Relaxed structures from a DFT study of interstitial Cu at the 90° Shockley partial in Ge (Fd-3m)

They can include metastable forms and reference structures, such as a clean host or a free molecule. Learned potentials proposed many of the starting structures, and made any amorphous part.

The defect in the dipole's cell (CuGe576, charge -1), relaxed in r2SCAN:
577
Lattice="19.6666 -19.7399 -0.006 21.9507 19.7399 -0.0039 0 0 16.0607" pbc="T T T"
Ge 17.192 -13.563 0.033
Ge 24.113 -13.551 0.037
Ge 19.502 -12.738 0.028
Ge 26.379 -12.676 0.03
Ge 12.453 -10.302 0.024
Ge 7.802 -6.951 0.046
Ge 10.133 -6.047 0.043
Ge 33.263 -3.043 0.031
Ge 29.547 2.819 -0.004
Ge 32.069 3.45 0.04
Ge 32.071 5.997 0.026
Ge 34.403 6.928 0.031
Ge 27.411 9.463 -0.005
Ge 29.755 10.284 0.024
Ge 15.848 12.692 0.015
Ge 22.717 12.747 0.025
Ge 18.116 13.563 0.02
Ge 25.028 13.57 0.038
Ge 21.944 -16.853 0.084
Ge 17.296 -16.024 0.065
Ge 10.121 -3.522 0.066
Ge 5.285 -2.87 0.102
Ge 39.682 -0.411 0.135
Ge 36.944 2.867 0.066
Ge 9.039 3.032 0.114
Ge 4.545 3.734 0.092
Ge 18.028 16.014 0.058
Ge 24.929 16.03 0.075
Ge 20.296 16.863 0.07
Ge 33.124 -0.628 0.17
Ge 2.6 0.425 0.175
Ge 37.343 0.411 0.158
Ge 28.864 0.455 0.226
Ge 4.951 -0.408 0.253
Ge 9.488 0.653 0.542
Ge 11.859 0.669 1.494
Ge 16.435 -0.418 1.772
Ge 18.791 0.41 1.844
Ge 29.78 -10.215 1.943
Ge 32.088 -7.071 1.933
Ge 27.534 -6.167 1.939
Ge 20.762 -3.709 1.918
Ge 27.612 -3.728 1.929
Ge 13.728 -3.634 1.899
Ge 29.912 -2.963 1.929
Ge 16.128 -2.868 1.899
Ge 23.089 -2.866 1.92
Ge 23.277 -0.406 1.898
Ge 25.589 0.443 1.896
Ge 19.089 2.862 1.901
Ge 26.038 2.887 1.939
Ge 12.305 3.05 1.866
Ge 21.42 3.707 1.92
Ge 14.617 3.756 1.884
Ge 14.679 6.196 1.924
Ge 16.98 6.995 1.946
Ge 10.123 7.11 1.94
Ge 12.435 10.252 1.941
Ge 13.672 -13.604 2.046
Ge 20.668 -13.562 2.042
Ge 15.996 -12.754 2.034
Ge 22.96 -12.729 2.038
Ge 15.971 -10.281 2.003
Ge 22.922 -10.274 1.997
Ge 18.299 -9.46 1.993
Ge 11.291 -9.431 2.033
Ge 25.212 -9.427 1.99
Ge 18.33 -6.996 1.956
Ge 25.234 -6.982 1.958
Ge 11.306 -6.919 2.038
Ge 20.658 -6.17 1.952
Ge 34.369 -6.249 2.021
Ge 13.663 -6.12 1.956
Ge 30.472 -0.565 2.005
Ge 28.423 3.735 1.981
Ge 21.54 6.169 1.952
Ge 28.521 6.192 2.001
Ge 7.854 6.263 2.049
Ge 30.906 6.908 2.026
Ge 23.869 7 1.966
Ge 17.004 9.44 1.98
Ge 30.924 9.42 2.03
Ge 23.908 9.465 1.997
Ge 19.295 10.283 1.991
Ge 26.238 10.284 2.01
Ge 19.261 12.739 2.025
Ge 26.216 12.756 2.04
Ge 21.554 13.57 2.038
Ge 18.487 -16.851 2.082
Ge 20.776 -16.019 2.083
Ge 6.593 -6.149 2.059
Ge 34.323 -3.823 2.062
Ge 6.515 -3.673 2.096
Ge 36.547 -2.896 2.067
Ge 8.832 -2.77 2.113
Ge 33.382 2.739 2.067
Ge 5.692 2.898 2.111
Ge 35.697 3.661 2.063
Ge 7.912 3.831 2.109
Ge 21.452 16.027 2.074
Ge 23.742 16.858 2.09
Ge 1.491 -0.417 2.177
Ge 36.231 -0.44 2.179
Ge 40.765 0.426 2.152
Ge 33.864 0.302 2.283
Ge 6.059 0.445 2.285
Ge 8.436 -0.326 2.478
Ge 12.925 -0.313 3.577
Ge 29.022 0.402 3.715
Ge 15.32 0.422 3.756
Ge 28.629 -7.027 3.945
Ge 30.946 -6.335 3.944
Ge 30.938 -3.944 3.916
Ge 17.272 -3.706 3.917
Ge 24.201 -3.696 3.932
Ge 19.629 -2.882 3.924
Ge 26.512 -2.87 3.92
Ge 12.56 -2.764 3.898
Ge 19.873 -0.424 3.879
Ge 26.709 -0.413 3.869
Ge 22.202 0.432 3.91
Ge 15.665 2.869 3.883
Ge 22.537 2.883 3.934
Ge 17.983 3.692 3.912
Ge 24.895 3.718 3.947
Ge 11.258 3.937 3.898
Ge 18.092 6.15 3.948
Ge 11.263 6.339 3.936
Ge 13.578 7.042 3.934
Ge 17.186 -13.567 4.047
Ge 19.497 -12.741 4.043
Ge 26.373 -12.688 4.046
Ge 12.452 -10.298 4.038
Ge 19.462 -10.28 4.006
Ge 26.34 -10.255 4
Ge 14.791 -9.46 4.006
Ge 21.772 -9.451 4
Ge 28.628 -9.443 3.955
Ge 14.821 -6.974 3.969
Ge 21.8 -6.992 3.965
Ge 17.173 -6.172 3.959
Ge 24.107 -6.152 3.96
Ge 29.584 2.81 3.951
Ge 32.07 3.492 4.049
Ge 32.068 6.022 4.042
Ge 25.018 6.184 3.978
Ge 34.402 6.934 4.045
Ge 20.402 6.992 3.963
Ge 27.364 7.011 4.009
Ge 13.58 9.462 3.95
Ge 20.438 9.453 3.994
Ge 27.406 9.482 4.028
Ge 15.874 10.265 3.991
Ge 22.748 10.284 4.008
Ge 29.757 10.283 4.04
Ge 15.843 12.698 4.029
Ge 22.719 12.745 4.04
Ge 18.112 13.566 4.036
Ge 21.943 -16.857 4.099
Ge 17.288 -16.028 4.08
Ge 24.108 -13.558 4.051
Ge 7.805 -6.952 4.061
Ge 10.135 -6.046 4.058
Ge 10.124 -3.523 4.081
Ge 33.153 -3.013 4.054
Ge 5.287 -2.87 4.117
Ge 36.933 2.863 4.083
Ge 9.041 3.032 4.129
Ge 4.543 3.729 4.107
Ge 25.03 13.569 4.053
Ge 18.019 16.018 4.076
Ge 24.932 16.03 4.09
Ge 20.288 16.862 4.088
Ge 39.646 -0.416 4.161
Ge 2.603 0.423 4.191
Ge 37.29 0.404 4.195
Ge 32.601 -0.624 4.252
Ge 4.954 -0.409 4.267
Ge 9.493 0.654 4.554
Ge 11.862 0.67 5.508
Ge 30.26 -0.596 5.554
Ge 16.424 -0.417 5.799
Ge 27.526 -6.18 5.949
Ge 20.764 -3.706 5.937
Ge 27.588 -3.741 5.926
Ge 13.726 -3.634 5.916
Ge 29.893 -3.005 5.889
Ge 16.126 -2.868 5.918
Ge 23.092 -2.862 5.938
Ge 23.328 -0.405 5.907
Ge 18.775 0.411 5.879
Ge 25.662 0.435 5.895
Ge 19.085 2.862 5.922
Ge 26.044 2.88 5.949
Ge 12.305 3.051 5.881
Ge 21.416 3.71 5.944
Ge 14.617 3.756 5.898
Ge 14.678 6.195 5.937
Ge 15.991 -12.757 6.049
Ge 15.969 -10.282 6.018
Ge 22.919 -10.277 6.012
Ge 29.779 -10.22 5.959
Ge 18.298 -9.461 6.009
Ge 11.289 -9.432 6.048
Ge 25.208 -9.432 6.004
Ge 32.093 -7.094 5.954
Ge 18.33 -6.995 5.972
Ge 25.228 -6.988 5.971
Ge 20.659 -6.168 5.969
Ge 34.358 -6.23 6.025
Ge 13.661 -6.121 5.972
Ge 28.447 3.661 5.971
Ge 28.53 6.14 6.001
Ge 21.537 6.172 5.972
Ge 30.903 6.906 6.046
Ge 16.981 6.993 5.958
Ge 23.866 7.003 5.988
Ge 10.123 7.106 5.957
Ge 17.006 9.436 5.989
Ge 30.921 9.418 6.048
Ge 23.908 9.467 6.015
Ge 12.438 10.235 5.963
Ge 19.296 10.282 6.004
Ge 26.234 10.297 6.035
Ge 19.262 12.737 6.036
Ge 18.486 -16.853 6.094
Ge 20.776 -16.02 6.096
Ge 13.665 -13.606 6.06
Ge 20.667 -13.563 6.056
Ge 22.958 -12.732 6.052
Ge 11.304 -6.921 6.054
Ge 6.595 -6.148 6.074
Ge 34.292 -3.793 6.06
Ge 6.519 -3.673 6.11
Ge 36.526 -2.887 6.077
Ge 8.835 -2.769 6.127
Ge 33.362 2.746 6.083
Ge 5.694 2.897 6.125
Ge 35.687 3.656 6.077
Ge 7.913 3.829 6.124
Ge 7.853 6.26 6.064
Ge 26.216 12.764 6.06
Ge 21.555 13.569 6.05
Ge 21.455 16.025 6.086
Ge 23.745 16.857 6.103
Ge 1.492 -0.418 6.188
Ge 36.123 -0.439 6.197
Ge 40.764 0.425 6.157
Ge 33.69 0.274 6.273
Ge 6.068 0.446 6.296
Ge 8.442 -0.325 6.49
Ge 12.918 -0.312 7.596
Ge 29.225 0.308 7.662
Ge 26.836 -0.41 7.846
Ge 15.309 0.425 7.777
Ge 30.949 -6.312 7.945
Ge 30.946 -3.909 7.911
Ge 17.276 -3.704 7.933
Ge 24.217 -3.689 7.946
Ge 19.634 -2.878 7.941
Ge 26.533 -2.861 7.928
Ge 12.557 -2.764 7.914
Ge 19.9 -0.422 7.893
Ge 22.244 0.428 7.921
Ge 15.66 2.872 7.901
Ge 22.55 2.882 7.949
Ge 17.978 3.694 7.93
Ge 11.257 3.935 7.914
Ge 19.465 -10.278 8.021
Ge 26.344 -10.25 8.015
Ge 14.793 -9.456 8.022
Ge 21.775 -9.448 8.015
Ge 28.633 -9.437 7.97
Ge 14.823 -6.971 7.985
Ge 21.806 -6.988 7.981
Ge 28.634 -7.019 7.958
Ge 17.176 -6.17 7.975
Ge 24.115 -6.147 7.975
Ge 29.626 2.759 7.95
Ge 24.91 3.713 7.962
Ge 18.089 6.151 7.964
Ge 25.023 6.179 7.992
Ge 11.263 6.337 7.953
Ge 13.579 7.034 7.952
Ge 20.398 6.994 7.98
Ge 27.375 6.987 8.009
Ge 13.584 9.451 7.969
Ge 20.437 9.453 8.009
Ge 27.411 9.466 8.035
Ge 15.875 10.261 7.995
Ge 22.747 10.284 8.024
Ge 15.845 12.693 8.023
Ge 18.112 13.565 8.044
Ge 21.947 -16.854 8.11
Ge 17.29 -16.025 8.091
Ge 17.188 -13.564 8.061
Ge 24.111 -13.555 8.066
Ge 19.499 -12.739 8.057
Ge 26.376 -12.684 8.06
Ge 12.455 -10.294 8.054
Ge 7.803 -6.951 8.078
Ge 10.133 -6.046 8.074
Ge 10.122 -3.523 8.097
Ge 33.176 -3.018 8.094
Ge 5.29 -2.871 8.13
Ge 36.934 2.868 8.092
Ge 9.039 3.031 8.145
Ge 32.083 3.504 8.069
Ge 4.547 3.732 8.121
Ge 32.075 6.029 8.062
Ge 34.407 6.94 8.061
Ge 29.756 10.284 8.056
Ge 22.72 12.745 8.053
Ge 25.03 13.571 8.071
Ge 18.019 16.017 8.077
Ge 24.935 16.03 8.104
Ge 20.288 16.862 8.093
Ge 39.638 -0.415 8.153
Ge 2.619 0.426 8.192
Ge 37.276 0.406 8.173
Ge 4.964 -0.409 8.276
Ge 32.709 -0.632 8.442
Ge 9.487 0.653 8.573
Ge 11.854 0.67 9.527
Ge 30.365 -0.64 9.565
Ge 16.429 -0.417 9.809
Ge 27.609 -3.729 9.938
Ge 13.726 -3.633 9.931
Ge 29.929 -3.027 9.915
Ge 16.126 -2.867 9.932
Ge 23.394 -0.403 9.912
Ge 18.784 0.412 9.886
Ge 25.759 0.424 9.889
Ge 19.087 2.864 9.935
Ge 12.303 3.051 9.898
Ge 14.614 3.758 9.917
Ge 15.975 -10.275 10.033
Ge 22.925 -10.271 10.027
Ge 29.779 -10.216 9.976
Ge 18.304 -9.456 10.024
Ge 25.215 -9.425 10.019
Ge 32.095 -7.086 9.96
Ge 18.337 -6.99 9.987
Ge 25.239 -6.979 9.986
Ge 34.377 -6.266 10.031
Ge 20.667 -6.163 9.984
Ge 27.54 -6.171 9.966
Ge 13.662 -6.119 9.987
Ge 20.776 -3.701 9.951
Ge 23.109 -2.856 9.951
Ge 26.072 2.875 9.959
Ge 28.476 3.647 9.966
Ge 21.419 3.71 9.955
Ge 28.541 6.129 10.005
Ge 14.676 6.197 9.958
Ge 21.538 6.171 9.985
Ge 16.978 6.995 9.973
Ge 23.868 7.001 10
Ge 10.123 7.109 9.973
Ge 17.005 9.438 10.001
Ge 23.908 9.465 10.03
Ge 12.438 10.241 9.972
Ge 19.295 10.282 10.017
Ge 26.238 10.283 10.047
Ge 19.264 12.736 10.046
Ge 18.492 -16.847 10.103
Ge 20.781 -16.015 10.109
Ge 13.676 -13.593 10.076
Ge 20.671 -13.559 10.07
Ge 16.001 -12.748 10.064
Ge 22.963 -12.726 10.067
Ge 11.29 -9.43 10.064
Ge 11.304 -6.919 10.069
Ge 6.593 -6.149 10.091
Ge 34.332 -3.844 10.065
Ge 6.516 -3.673 10.127
Ge 36.549 -2.898 10.088
Ge 8.832 -2.77 10.143
Ge 40.793 0.433 10.135
Ge 33.393 2.763 10.103
Ge 5.692 2.898 10.141
Ge 35.709 3.673 10.093
Ge 7.912 3.831 10.14
Ge 7.853 6.262 10.08
Ge 30.908 6.91 10.062
Ge 30.922 9.421 10.064
Ge 26.217 12.755 10.074
Ge 21.556 13.569 10.062
Ge 21.459 16.025 10.092
Ge 23.746 16.859 10.112
Ge 1.51 -0.415 10.181
Ge 36.216 -0.44 10.211
Ge 6.061 0.446 10.314
Ge 33.845 0.316 10.352
Ge 8.436 -0.326 10.509
Ge 12.917 -0.313 11.609
Ge 29.352 0.326 11.692
Ge 15.31 0.424 11.788
Ge 30.988 -3.916 11.939
Ge 17.278 -3.702 11.946
Ge 26.557 -2.853 11.944
Ge 12.556 -2.765 11.929
Ge 19.911 -0.422 11.895
Ge 26.93 -0.412 11.86
Ge 22.261 0.426 11.913
Ge 15.662 2.87 11.915
Ge 17.979 3.697 11.942
Ge 11.256 3.938 11.931
Ge 19.471 -10.271 12.037
Ge 26.347 -10.246 12.032
Ge 14.796 -9.453 12.037
Ge 21.782 -9.441 12.03
Ge 28.635 -9.427 11.988
Ge 14.825 -6.969 11.999
Ge 21.815 -6.981 11.996
Ge 28.643 -7.006 11.979
Ge 30.963 -6.314 11.962
Ge 17.177 -6.168 11.989
Ge 24.126 -6.139 11.99
Ge 24.234 -3.68 11.958
Ge 19.637 -2.877 11.952
Ge 29.657 2.779 11.959
Ge 22.554 2.881 11.957
Ge 24.914 3.708 11.964
Ge 18.089 6.156 11.979
Ge 25.025 6.174 12.003
Ge 11.262 6.34 11.969
Ge 13.575 7.047 11.97
Ge 20.399 6.996 11.994
Ge 27.382 6.968 12.021
Ge 13.579 9.468 11.989
Ge 20.436 9.455 12.024
Ge 27.414 9.454 12.049
Ge 15.879 10.254 12.013
Ge 22.746 10.286 12.038
Ge 15.855 12.682 12.043
Ge 21.944 -16.853 12.126
Ge 17.305 -16.015 12.107
Ge 17.197 -13.555 12.077
Ge 24.112 -13.553 12.082
Ge 19.507 -12.732 12.073
Ge 26.377 -12.68 12.076
Ge 12.458 -10.29 12.069
Ge 7.802 -6.953 12.094
Ge 10.133 -6.048 12.089
Ge 10.121 -3.524 12.113
Ge 33.239 -3.064 12.085
Ge 5.285 -2.869 12.145
Ge 39.722 -0.412 12.144
Ge 37.405 0.428 12.146
Ge 36.955 2.877 12.106
Ge 32.107 3.515 12.087
Ge 4.545 3.733 12.137
Ge 32.085 6.037 12.077
Ge 34.416 6.946 12.078
Ge 29.756 10.281 12.072
Ge 22.717 12.747 12.069
Ge 18.122 13.558 12.057
Ge 25.028 13.572 12.082
Ge 18.038 16.007 12.089
Ge 24.93 16.032 12.118
Ge 20.304 16.86 12.103
Ge 2.602 0.425 12.211
Ge 9.038 3.033 12.161
Ge 4.952 -0.408 12.294
Ge 32.852 -0.676 12.395
Ge 9.486 0.654 12.589
Ge 30.602 -0.595 13.544
Ge 11.856 0.67 13.541
Ge 16.43 -0.417 13.818
Ge 13.726 -3.634 13.945
Ge 29.969 -2.955 13.91
Ge 16.126 -2.868 13.945
Ge 23.389 -0.408 13.91
Ge 18.785 0.412 13.888
Ge 25.753 0.432 13.867
Ge 19.089 2.864 13.946
Ge 12.304 3.051 13.912
Ge 14.616 3.758 13.929
Ge 15.977 -10.273 14.048
Ge 22.93 -10.265 14.043
Ge 29.782 -10.211 13.992
Ge 18.305 -9.454 14.039
Ge 25.221 -9.414 14.035
Ge 32.092 -7.06 13.996
Ge 18.337 -6.99 14.001
Ge 25.251 -6.965 14.003
Ge 20.666 -6.163 13.997
Ge 13.661 -6.121 14.002
Ge 27.553 -6.14 13.986
Ge 20.775 -3.702 13.962
Ge 27.647 -3.69 13.956
Ge 23.11 -2.861 13.961
Ge 26.059 2.878 13.972
Ge 28.464 3.619 13.979
Ge 21.421 3.709 13.964
Ge 28.545 6.11 14.024
Ge 14.677 6.198 13.97
Ge 21.539 6.171 13.997
Ge 16.979 6.997 13.991
Ge 23.869 6.999 14.011
Ge 10.123 7.112 13.988
Ge 17.004 9.44 14.023
Ge 23.907 9.465 14.042
Ge 12.436 10.26 13.998
Ge 19.296 10.283 14.035
Ge 18.492 -16.848 14.124
Ge 20.781 -16.014 14.127
Ge 13.684 -13.59 14.092
Ge 20.673 -13.557 14.087
Ge 16.006 -12.745 14.08
Ge 22.965 -12.723 14.083
Ge 11.29 -9.433 14.08
Ge 11.304 -6.922 14.084
Ge 34.388 -6.274 14.051
Ge 6.591 -6.148 14.105
Ge 34.357 -3.859 14.083
Ge 6.513 -3.672 14.142
Ge 36.573 -2.904 14.095
Ge 33.413 2.741 14.106
Ge 35.715 3.678 14.109
Ge 7.854 6.264 14.096
Ge 30.908 6.902 14.078
Ge 30.922 9.416 14.079
Ge 26.236 10.287 14.054
Ge 19.262 12.737 14.068
Ge 26.214 12.758 14.085
Ge 21.554 13.571 14.081
Ge 21.455 16.027 14.115
Ge 23.744 16.859 14.133
Ge 8.83 -2.769 14.158
Ge 1.5 -0.415 14.214
Ge 36.375 -0.435 14.158
Ge 34.074 0.332 14.224
Ge 40.779 0.43 14.179
Ge 5.691 2.899 14.156
Ge 7.911 3.832 14.156
Ge 6.056 0.446 14.33
Ge 8.433 -0.325 14.523
Ge 12.921 -0.313 15.623
Cu 30.952 -0.144 15.764
Ge 15.316 0.424 15.801
Ge 12.558 -2.764 15.943
Ge 19.901 -0.423 15.899
Ge 22.246 0.426 15.914
Ge 15.663 2.87 15.928
Ge 11.257 3.936 15.944
Ge 26.351 -10.239 16.046
Ge 21.775 -9.449 16.045
Ge 28.64 -9.417 16.001
Ge 14.822 -6.974 16.014
Ge 21.802 -6.992 16.01
Ge 28.652 -6.992 15.994
Ge 17.175 -6.172 16.003
Ge 24.111 -6.154 16.007
Ge 30.957 -6.241 15.991
Ge 30.978 -3.82 15.974
Ge 17.276 -3.705 15.959
Ge 24.21 -3.701 15.976
Ge 19.635 -2.88 15.963
Ge 26.529 -2.896 15.973
Ge 26.649 -0.444 15.953
Ge 22.549 2.88 15.969
Ge 17.981 3.695 15.956
Ge 24.908 3.711 15.983
Ge 18.09 6.153 15.994
Ge 25.025 6.177 16.016
Ge 11.263 6.339 15.982
Ge 13.578 7.041 15.982
Ge 20.401 6.994 16.008
Ge 27.378 6.983 16.028
Ge 13.582 9.46 16
Ge 20.436 9.454 16.04
Ge 15.877 10.261 16.037
Ge 19.466 -10.278 16.052
Ge 14.792 -9.46 16.052
Ge 22.747 10.285 16.053
